| crystal | symmetry | system | theory | remark | result |
|---|---|---|---|---|---|
| hcp Ag | P63/mmc | (10-11) surface, 10.9 Å film | r2SCAN | - | density of states within about 0.2 eV of the Fermi level 0.285 states/eV per atom |
| (010) PdAgS4 surface | P2/c | t_film = 7.7 Å | r2SCAN | - | mean distance to the nearest neighbour 2.164 Å; distance between the film's outermost nuclei 6.796 Å; shortest distance between two atoms 2.046 Å |
| KNaLiRhH6 | F-43m | - | PET-OMAD-S (machine-learned potential) | - | bulk modulus 36 GPa |
| Pb5MgSe3S3 | P4/mmm | - | r2SCAN | - | volume 27.0 Å³/atom |
| Cs2RbNbOF5 | I4mm | - | r2SCAN+SOC | doubtful: a missing or small moment may come from starting with too little spin, or none | density of states within about 0.4 eV of the Fermi level 0.281 states/eV per atom |
| Fe4As3PSe4 | P1 | - | MACE-MPA-0 (machine-learned potential) | - | shear modulus (Hill average) 99.13 GPa; Young's modulus (Hill average) 237.1 GPa; highest zone-centre vibration of the computed cell 294.7 cm⁻¹; energy of mixing from FePSe and FeAsSe in the P21/c structure 9.877 meV/atom; Poisson's ratio (Hill average) 0.196; longitudinal speed of sound in a polycrystal 6.063 km/s |
| Tl2MnSnTe4 | I-42m | neutral Mn vacancy, 32-atom cell, from the pure elements | r2SCAN | not the ground state | defect formation energy 2.58 eV |
| SrO3 | Aea2 | - | MACE-MPA-0+D3(BJ) (machine-learned potential) | without LO-TO splitting | top optical phonon 866 cm-1 |
| Li4HfTi3Rh4Pb4 | P-43m | - | LAK | - | median energy of the optical transitions 2.647 eV; energy of mixing from LiHfRhPb and LiTiRhPb in the F-43m structure 1.746 meV/atom |
| Ga4P3Sb | P3m1 | neutral V_P (site 3 of 3), 32-atom supercell | PBE0 | doubtful | net spin moment of the cell 0.499 μB; largest spin moment on one atom 0.095 μB |
| Rh2ZnSn4 | R-3m | Cu_Zn, 1-in-4 replacement | LDA | doubtful: it includes the strain energy of another functional's geometry | substitution energy 0.22 eV |
| cotunnite HfO2 | Pnma | Sn substituting for Hf, 1 in 8 | r2SCAN+rVV10 | doubtful: it includes the strain energy of another functional's geometry | substitution energy 6.44 eV |
| KCuS | P63/mmc | neutral K vacancy, 24-atom cell | HSE06 | doubtful | net spin moment of the cell 1 μB |
| (111) Sc6Al2O surface | Fm-3m | t_film = 20.2 Å | optPBE-vdW | - | density of states within about 0.2 eV of the Fermi level 1.141 states/eV per atom |
| CoPd3 | R-3m | - | PBEsol | - | calculated band gap 0.00 eV |
| (100) MoSn5 surface | I4/mcm | t_film = 7.1 Å | HSE06 | doubtful: it includes the strain energy of another functional's geometry | surface energy 0.78 J/m2 |
| (11-20) MgBeSe2 surface | P3m1 | t_film = 11.6 Å | PBEsol | - | ionization energy 5.76 eV |
| (110) nickel monoboride surface | I4_1/amd | t_film = 6.2 Å | HSE06 | - | density of states within about 0.2 eV of the Fermi level 0.253 states/eV per atom |
| CuAuO2 | I4_122 | Cd_Au, 1-in-8 replacement | r2SCAN | - | substitution energy -2.05 eV |
| HfPd2In | P4/mmm | Ag_In, +1.6% biaxial strain in the (001) plane (indexed on the ordered cell), 10% Ag doping | r2SCAN | - | density of states within about 0.4 eV of the Fermi level 0.464 states/eV per atom |
| LaCu2GaGe | I4mm | Zn_Ga, 1-in-5 replacement | r2SCAN+SOC | - | density of states within about 0.4 eV of the Fermi level 0.385 states/eV per atom |
| Rh3IrGe4 | Pm | neutral C interstitial, 32-atom cell | HSEsol | - | density of states within about 0.4 eV of the Fermi level 0.183 states/eV per atom |
| InGa3Al2As6 | P1 | Hg_In, 1-in-4 replacement | optB86b-vdW | doubtful: it includes the strain energy of another functional's geometry | substitution energy 1.21 eV |
| Pd5Au6 | C2/m | Cu substituting for Pd (next to 6 Au and 6 Pd), 1 in 15 | PBEsol | - | density of states within about 0.4 eV of the Fermi level 0.750 states/eV per atom |
| (10-10) Co3Pd surface | P6_3/mmc | t_film = 8.9 Å | HSE06 | - | calculated band gap 0.00 eV |
| TiVO4 | Pnc2 | neutral O vacancy (next to 1 Ti and 2 V), 24-atom cell | r2SCAN | - | density of states within about 0.4 eV of the Fermi level 0.240 states/eV per atom; spin polarisation near the Fermi level 99.45 %; net spin moment of the cell 6 μB; largest spin moment on one atom 1.317 μB |
| BaLaMnNbO6 | P1 | - | PBEsol | not the ground state | largest spin moment on one atom 4.105 μB |
| Zn6SeTe5 | Cm | Au substituting for Zn (site 3 of 6), 1 in 18 | HSE06 | - | calculated widest gap near the Fermi level 1.569 eV; calculated gap between filled and empty levels 0.000 eV |
| V6WMo | Amm2 | Ta_Mo, 1-in-4 replacement | HSE06 | - | substitution energy 0.50 eV |
| Cs3Au2I | P4/mmm | S_I, 1-in-4 replacement | PBEsol | doubtful: the moment doesn't fit the electron count, so bands are partly filled on this k-mesh | calculated widest gap near the Fermi level 1.403 eV; calculated gap between filled and empty levels 0.000 eV |
| (100) CaNiSiGe2 surface | I4mm | t_film = 6.3 Å | HSE06 | - | work function 4.18 eV |
| CoGa5 | I4/mcm | Al_Ga (2-fold site), 1-in-20 replacement | LDA | doubtful: it includes the strain energy of another functional's geometry | substitution energy -0.26 eV |